crystal  system  functional  remark  highest harmonic vibrational frequency of H [1/cm]  Bader charge of the hydrogen atom [e]
H_O in low-density a-InGaZnO4 (4.75 g/cm³)  total charge -1, r(H–Ga) = 1.60 Å, r(H–Zn) = 1.77 Å, r(H···O) = 2.76 Å to the nearest O  r²SCAN  a learned potential made the glass; this method's wavenumbers just missed their lab check  1778  -0.40
interstitial H in amorphous In-Sn-Zn oxide (In:Sn:Zn = 1:1:1)  charge -1, with H bonded to Sn at 1.94 Å, In at 1.96 Å, and 2.55 Å from the nearest O  r²SCAN  a learned potential made the glass; this method's wavenumbers just missed their lab check  1245  -0.47
H interstitial in 10:1:1 (In:Ga:Zn) amorphous In-Ga-Zn oxide  total charge -1, r(H–In) = 1.82 Å, r(H–Zn) = 2.16 Å, r(H···O) = 2.61 Å to the nearest O  r²SCAN  a learned potential made the glass; this method's wavenumbers just missed their lab check  1354  -0.41
an O vacancy holding one H in amorphous In-Ga oxide (In:Ga = 1:5)  charge -1, with H bonded to Ga at 1.72 Å, In at 1.96 Å, and 2.59 Å from the nearest O  r²SCAN  a learned potential made the glass; this method's wavenumbers just missed their lab check  1446  -0.46
H interstitial in 4:2:3 (In:Ga:Zn) amorphous In-Ga-Zn oxide  total charge -1, r(H–In)₁ = 1.87 Å, r(H–In)₂ = 1.93 Å, r(H···O) = 2.35 Å to the nearest O  r²SCAN  a learned potential made the glass; this method's wavenumbers just missed their lab check  1559  -0.45
one H trapped in an O vacancy in amorphous Ga2O3  total charge +1, r(H–Ga)₁ = 1.64 Å, r(H–Ga)₂ = 1.85 Å, r(H···O) = 2.54 Å to the nearest O  r²SCAN  a learned potential made the glass; this method's wavenumbers just missed their lab check  1664  -0.46
substitutional hydrogen on an oxygen site, H_O, in amorphous indium gallium zinc oxide (In:Ga:Zn = 3:2:1)  total charge -1, r(H–In)₁ = 1.86 Å, r(H–In)₂ = 1.88 Å, r(H···O) = 2.56 Å to the nearest O  r²SCAN  a learned potential made the glass; this method's wavenumbers just missed their lab check  1561  -0.47
one H sitting in an O vacancy of amorphous Ga-Zn oxide having Ga:Zn = 1:2  Ga-bound H in charge state +1, bond length 1.54 Å, min. H···O separation 2.71 Å  r²SCAN  a learned potential made the glass; this method's wavenumbers just missed their lab check  1960  -0.36